Simulation summary

With r2SCAN on r2SCAN+rVV10 geometries, we obtain for a surface N atom (bonded to H and 2 Si, and to Hf of the adsorbate; donating an H bond to N; 0.9 Å below the adsorbate-free surface's top heavy atom) beside reacted HfBr4 (split into Br3Hf (on N) and Br (on Si)) on amorphous Si3N4 bearing 4.3 NH2 groups and 4.3 NH groups per square nanometer (coverage 0.86 per nm²) (remark: one small patch, and a learned potential made the glass; the surface is metastable, as it has a lower form; other products may be lower) a N Bader charge (ground state) of -1.94 e and a N Bader charge (core-hole state, incl. hole charge) of -1.62 e.
Calculations on B on Al's site next to a vacancy of N in wurtzite AlN (P63mc) (charge +1, atom: N with 1 B at 1.53 Å and 3 Al at 1.96 to 1.98 Å, 1.5 Å from the defect) with DFT-r2SCAN (remark: the vacancy's electrons may be shared out unevenly) yield a net Bader charge on N in the ground state of -2.35 e and a defect-induced change in the Bader charge on nitrogen of 0.05 e.
With r2SCAN on r2SCAN+rVV10 geometries, we obtain for an N atom (in C6H6N; bonded to H and C, and to Si of the surface) of the adsorbed product of the step OH* + aniline → NHPh* + H2O on amorphous SiO2 with a surface OH density of 4.1 nm⁻² (coverage 0.69 per nm²) (remark: one small patch, and a learned potential made the glass; the surface is metastable, as it has a lower form; the product may have lower forms) a N Bader charge (ground state) of -1.63 e, a N Bader charge (core-hole state, incl. hole charge) of -1.38 e and a change in adsorbate Bader electron population from the ground state to the core-hole state (overestimates electron transfer) of 0.16.
Calculations on a surface N atom (bonded to 2 H and Ga, and to Hf of the adsorbate; 0.1 Å above the adsorbate-free surface's top heavy atom) beside the adsorbed product of the step N-H* + HfCl4 → N-HfCl3* + HCl on GaN(10-10), with one NH2 on each top Ga and one H on each top N (coverage 1.01 per nm²) with r2SCAN on r2SCAN+rVV10 geometries (remark: the product may have lower forms) yield a N Bader charge (ground state) of -1.40 e and a N Bader charge (core-hole state, incl. hole charge) of -1.35 e.